Calculated properties

According to one-shot HSE06 on r2SCAN+rVV10 orbitals and geometries, an M-phase (P21/c) HfO2 (010) film with 6 layers of metal ions and vacuum on both sides (both in-plane lattice parameters strained by +3%, bare faces) (remark: not checked against measurements; the k-mesh can miss a band edge) has a bulk-referenced electron affinity (average of the two surfaces) of 3.10 eV. According to one-shot HSE06 on r2SCAN+rVV10 orbitals and geometries, a freestanding MgO thin film with (100) surfaces and 8 cation layers derived from the Fm-3m rocksalt structure (2×2 cell, with 1 × (O replaced by 2 F) on each face per 35 Å² cell) (remark: not checked against measurements; the k-mesh can miss a band edge) has a bulk-referenced electron affinity (average of the two surfaces) of 1.21 eV. At the r2SCAN+rVV10 level, a freestanding (111)-oriented Hf0.5Zr0.5O2 thin film 5 cation layers thick, cut from the ferroelectric orthorhombic Pca2_1 phase (P ∥ c, alternating Hf/Zr planes, 3 H2O(ads) per face and 1 H⁺ moved (P+ face → P− face) per 45 Å²) (remark: not checked against measurements; sensitive to the arrangement of H; the k-mesh can miss a band edge) shows a bulk-referenced electron affinity (positive polarization face) of 2.53 eV and an EA (bulk band edge, negative polar face) of 1.54 eV. According to r2SCAN+rVV10, a free-standing (100) film of 8 cation layers cut from cubic (Fm-3m) ZrO2 (bare, held to its symmetry) (remark: not checked against measurements; keeps its phase only while its symmetry is held; the k-mesh can miss a band edge) has a bulk-referenced electron affinity (average of the two surfaces) of 4.06 eV. At the r2SCAN+rVV10 level, a free-standing (001) film of 10 cation layers cut from α-PbO2-type (Pbcn) GeO2 (indexed on a 4.3 × 5.3 × 4.8 Å cell, bare) (remark: not checked against measurements; the k-mesh can miss a band edge) shows a bulk-referenced electron affinity (average of the two surfaces) of 5.34 eV. According to one-shot HSE06 on r2SCAN+rVV10 orbitals and geometries, a free-standing brookite TiO2(001) slab with 6 cation layers (reference cell for hkl: 9.2 × 5.4 × 5.1 Å, adsorbate loading per face: 2 NH3 per 50 Å²) (remark: not checked against measurements; sensitive to the arrangement of H; one-shot gaps come out too wide in this compound; the k-mesh can miss a band edge) has an Eea averaged over the two sides of 2.58 eV and a calculated band gap (counting any surface states) of 4.28 eV. At the one-shot HSE06 on r2SCAN+rVV10 orbitals and geometries level, an unsupported 7-cation-layer slab model of the (10-10) surface of α-Ga2O3 (corundum, R-3c) (bare slab, Miller indices for a 5.0 × 5.0 × 13.4 Å cell) (remark: not checked against measurements; the k-mesh can miss a band edge) shows a bulk-referenced electron affinity (average of the two surfaces) of 4.15 eV.